Calculated properties

We ran transition-state theory on rev-vdW-DF2//r2SCAN+rVV10 on MoO2Br2 adsorbed on a full inhibitor layer of bis(dimethylamino)dimethylsilane (bound by SiMe2(NMe2)2 + H* → SiC4H12N* + C2H7N; 2.1 per nm²) on OH-terminated amorphous SiO<sub>2</sub> (4.1 OH nm⁻²) (in-plane cell area 1.45 nm², pressure of the gas 10 Pa) (remark: not checked against measurements; one patch of a glass that a learned potential made; the slab has a lower form; with estimated vibrations) and found that its log10 θ<sub>eq</sub> of the intact molecule at 400 °C, neglecting reactions is -8.9.
We ran rev-vdW-DF2 on ring-closed CH<sub>2</sub>CH<sub>2</sub>CH<sub>2</sub>CHCHCH adsorbed on the aluminum-terminated (110) face of Al<sub>3</sub>Ti (remark: this method missed its lab check) and found that its E<sub>form</sub> using CH<sub>4</sub> gas and H<sub>2</sub> gas as references is 4.95 eV.
We ran hybrid DFT (HSE06) on O on Si's site in FeSi-type RuSi (space group P213) and found that its nearest-neighbor O-Ru distance (charge state 0) is 1.99 angstrom and its displacement of O from the lattice site in charge state 0 is 0.51 angstrom.
We ran RPBE//rev-vdW-DF2 on Al(N(CH3)2)3 adsorbed on Al-terminated γ-TiAl(110) (remark: the same calculation in rev-vdW-DF2 missed its lab check) and found that its ΔE<sub>ads</sub> (negative for stable adsorption) is -1.03 eV and its formation energy w.r.t. Al(s) + CH<sub>4</sub>(g) + NH<sub>3</sub>(g) + H<sub>2</sub>(g) is 5.42 eV.
When Si<sub>2</sub>H<sub>6</sub>* → 2 SiH<sub>3</sub>* on Cu(111) is calculated with harmonic transition-state theory on RPBE//rev-vdW-DF2 (remark: it probably has a faster way to split), the log₁₀(k_−1/s⁻¹), reverse step, per site with θ = 1 for each reacting adsorbate, T = 300 °C is 9.4 and the log10 γ at 300 °C, γ = reaction probability per gas-surface collision is -4.8.
We ran DFT (r2SCAN) on an O atom (bonded to 2 In and 1 Ga; 2.89 Å from the defect) at an O vacancy holding one H (charge +1; as H on metal; the missing O was bonded to 3 In and 1 Zn; nearest metals In at 2.0 Å, In at 2.2 Å, Zn at 2.2 Å, In at 2.7 Å and In at 3.5 Å) in a-InGaZnO (In:Ga:Zn = 5:1:3) (remark: such values missed their lab check; a learned potential made the glass) and found that its C_Q(¹⁷O) is 5.13 MHz and its EFG asymmetry parameter η is 0.32.
When the N<sub>2</sub>_ad → 2 N_ad step on the Si-terminated (112) slab of tetragonal WSi<sub>2</sub> is calculated with rev-vdW-DF2 (remark: this method missed its lab check; the surface itself rearranges), the forward activation barrier from the adsorbed reactant is 1.03 eV and the energy of the activated complex relative to the reactant in the gas phase is 0.90 eV.
When the isolated neutral B–Se diatomic system (interaction energy as a fraction of the bare internuclear repulsion, lowest state identified) is calculated with scalar-relativistic r2SCAN (remark: not checked against measurements), the screening function at an interatomic distance of 1.4 Å is -0.00101 and the screening function at an interatomic distance of 1.5 Å is -0.00235.
When the reaction Rh(CH2CHCCH2)(Cp)* → Rh(Cp)* + CH2CHCCH2* on Rh(211) is calculated with harmonic transition-state theory on rev-vdW-DF2 (remark: this method missed its lab check on barriers), the 200 °C forward rate constant, log10(k/s⁻¹) is 12.1, the 300 °C forward rate constant, log10(k/s⁻¹) is 12.2, the 400 °C forward rate constant, log10(k/s⁻¹) is 12.3 and the log₁₀(k_−1/s⁻¹), reverse step, per site with θ = 1 for each reacting adsorbate, T = 300 °C is 10.9.
When H migration by the interstitial mechanism in TaN (space group P-62m) (at the highest saddle for diffusion along [001], H next to 1 N) is calculated with DFT (r2SCAN), the net Bader charge of hydrogen is 0.32 e and the Bader atomic volume of hydrogen is 1.7 Å^3.
We ran r2SCAN-D4//ωB97X-D3(BJ) on gaseous NiCl(NH2)⁺ (doublet, cation of: amidochloronickel) (remark: a ground state's spin is unsure) and found that its quartet-state electronic energy with respect to the doublet state is 0.00 eV.
We ran RPBE//rev-vdW-DF2 on the reaction Nb(CH3)* + H* → Nb* + CH4* on Si-terminated NbSi2(10-12) (remark: this method puts whole depositions too far uphill; the surface itself rearranges) and found that its reaction energy E<sub>rxn</sub>, non-interacting separate adsorbates is 0.18 eV.
When the reaction O-H* + O-GaEt2* → (O)2GaEt* + C2H6 (later ligand exchange; following O-H* + GaEt3 → O-GaEt2* + C2H6; the grafted Ga is bonded to one O and one OH of the surface) on hydroxylated wurtzite ZnO(0001) (5.6 bridging OH nm⁻²) (1.08 nm² simulation cell) is calculated with HSE06-D3(BJ)//r2SCAN+rVV10 (remark: r2SCAN+rVV10 missed its lab check on barriers; may be largely strain; the polar slab has an unscreened field), the energy barrier is 1.37 eV and the reverse barrier from the adsorbed products is 0.82 eV.
We ran PBEsol on r2SCAN geometries on Ti-site Co at a (001) planar stacking fault (SF) in TiSi<sub>2</sub> (space group Fddd, No. 70) (shift vector 1/4[110], axes chosen so that b is shortest, a intermediate and c longest) (remark: not checked against measurements) and found that its segregation energy at the site closest to the fault plane (negative = bound) is -0.120 eV and its segregation energy at the lowest-energy site near the fault (negative = bound) is -0.147 eV.
We ran r2SCAN+rVV10 on the reaction C6H17N2Si* + H2 → SiMe2(NMe2)2 + H* at a full inhibitor layer of bis(dimethylamino)dimethylsilane (bound by SiMe2(NMe2)2 → SiC6H17N2* + ½ H2; 1.9 per nm²) on clean Ru(0001) (1.57 nm² periodic slab model) (remark: this method missed its lab check on layers' densities and losses; the reference surface relaxed to a lower form) and found that its activation barrier from the adsorbed state is 0.29 eV, its E<sub>TS</sub> − E(separated reactants) is 0.23 eV, its largest barrier from a minimum on the path itself is 0.72 eV, its reaction energy before product desorption, relative to the separated reactants is -0.69 eV, its ΔE<sub>rxn</sub> (separated reactants → separated products) is 0.63 eV and its desorption energy of the gaseous by-product is 1.32 eV.
When the gas-phase reaction Hf(NMe2)3(OEt) → Hf(NMe2)3(OH) + C2H4 is calculated with PBE0-D3(BJ), the size of the imaginary frequency along the reaction coordinate at the transition state is 1912 cm-1, the breaking C-H bond length in the transition state is 1.458 angstrom, the breaking O-C bond length in the transition state is 1.796 angstrom and the d<sub>TS</sub>(O-H), forming bond is 1.207 angstrom.
When a surface Ti atom (bonded to 5 O, and to Cl of the adsorbate; 0.4 Å below the adsorbate-free surface's top heavy atom) beside reacted SiMe3Cl (split into C3H9Si (on O) and Cl (on Ti)) on clean anatase TiO<sub>2</sub>(101) surface (surface coverage 0.86 nm⁻²) is calculated with r2SCAN+rVV10 (remark: other products may be lower), the shortest Ti-O bond distance is 1.82 angstrom, the Ti-O bond length (max) is 2.11 angstrom and the Ti–Cl bond length to the adsorbate is 2.26 angstrom.
When ion-pair production in the gas phase (e + MoF<sub>5</sub>(SH) → MoF<sub>4</sub>(SH)⁺ + F⁻ + e) is calculated with B2GP-PLYP-D3(BJ)//ωB97X-D3(BJ) (remark: not checked against measurements), the minimum energy thermochemically required for the reaction at 0 K is 9.31 eV.
When the reaction Sc(Cp)* → Sc(cyclo[CCHCHCHCH])* + H* on Al/Sc-terminated Al3Sc(111) precovered with 13.8 Al per nm² (1.16 nm² cell) is calculated with harmonic transition-state theory on r2SCAN+rVV10//rev-vdW-DF2 (remark: the same calculation in rev-vdW-DF2 missed its lab check on clean surfaces' barriers; the surface itself rearranges), the log₁₀(k_−1/s⁻¹), reverse step, per site with θ = 1 for each reacting adsorbate, T = 300 °C is 3.2.
When the reaction Si-C + NH3 → Si-NH2 + H-C of one molecule with one Si-C bond in Si<sub>40</sub>O<sub>40</sub>N<sub>18</sub>C<sub>10</sub>H<sub>14</sub> model of amorphous SiOCN with 11 at.% hydrogen (one typical site, d(Si–C) = 1.88 Å, ∠Si–C–X = 106°, 106° and 129° to this bond, attacked Si coordination 2 O + 1 N + 1 C, leaving C coordination 2 H + 2 Si) is calculated with transition-state theory on r2SCAN+rVV10 (remark: not checked against measurements; the glass is a bond-switching model; may be several orders of magnitude too high; no tunnelling or back reaction), the log₁₀ k (k in s⁻¹, from the reactant complex, 25 °C) is -22.2 and the log10(r/s⁻¹) for the per-bond rate r at 25 °C and an equilibrium gas pressure of 1 bar is -30.1.
We ran RPBE//r2SCAN+rVV10 on the etch step (*N)2(*NH)SiF + H2O(g) → (*N)2SiF(OH)···*NH2 (H2O adding across the Si-N back bond (to *NH); biaxially strained by -2%) on β-Si3N4(0001) with 6.0 NH2 and 6.0 NH per nm² (1.44 nm² cell) (remark: r2SCAN+rVV10 missed its lab check on barriers) and found that its activation energy from the adsorbed state is 2.24 eV, its relative TS energy (separated reactants = 0) is 2.09 eV and its E<sub>a</sub> (reverse) is 0.77 eV.
We ran ωB97M-V/SMD//B3LYP-D4 on the first transition state in the aqueous cleavage of the Si-H bond of Si(OSiH3)3-H (a cluster model of silicon's native oxide) by HF2⁻ (3 further explicit waters, etchant at 1 mol/L, associative path; at this point: Si-F forms and Si-O forms) and found that its Wiberg bond index (WBI) for the Si-H bond to the departing group is 0.81, its IAO charge on the central Si atom is 1.59 e and its net atomic charge of the leaving H from IAO population analysis is -0.25 e.
When hydroxylated bixbyite In<sub>2</sub>O<sub>3</sub>(111) [3.4 bridging OH nm⁻², 1.1 OH nm⁻² → Br] (in-plane supercell area: 1.78 nm2) is calculated with r2SCAN+rVV10, the average Bader charge, before surface modification, on surface In atoms that receive 1 added Br is 1.97 e, the mean QTAIM (Bader) atomic charge of surface In in the modified surface, 1 added Br attached is 1.91 e, the average initial length of the In–O back bonds left unbroken by the modification, for surface In atoms that bond to 1 added Br is 2.204 angstrom and the post-modification average In–O back-bond distance (unbroken bonds) at surface In sites with 1 added Br is 2.186 angstrom.
We ran HSE06 on r2SCAN geometries on an O atom (bonded to 3 Ga; 2.71 Å from the defect) at interstitial H (charge -1; as H on metal; nearest metals Zn at 1.6 Å, Ga at 1.8 Å, Ga at 2.7 Å, Ga at 3.4 Å and Ga at 3.4 Å) in a-InGaZnO (In:Ga:Zn = 1:4:1) (remark: such values missed their lab check; a learned potential made the glass; usually not the lowest form at this charge) and found that its C_Q(¹⁷O) is 6.96 MHz.